DFT results

Al$_2$BAs$_3$ (No. 156), As-site P (next to 1 B), 1 in every 12 substituted by PBE0@PBE → computed largest eigenvalue gap in the neighborhood of the Fermi level 1.982 eV, computed energy separation between the highest filled and lowest empty states 1.982 eV
alpha-quartz germanium dioxide by LDA → computed largest eigenvalue gap in the neighborhood of the Fermi level 2.994 eV, computed energy separation between the highest filled and lowest empty states 2.994 eV; vs observed: band gap 6.6 eV (hexagonal, quartz type)
Bi$_2$Sb$_4$Se$_3$Te$_6$, Sb-site Sn (site 1 of 2) in a sheet, Sn doping level: 25% by PBE+D3(BJ) → computed largest eigenvalue gap in the neighborhood of the Fermi level 0.423 eV, computed energy separation between the highest filled and lowest empty states 0.000 eV
SnSi$_3$C$_4$ (No. 156), ε$_{biaxial}$ = -1.5%, strain plane (0001) in the ordered-cell basis by PBE+D3(BJ) → computed largest eigenvalue gap in the neighborhood of the Fermi level 0.969 eV, computed energy separation between the highest filled and lowest empty states 0.969 eV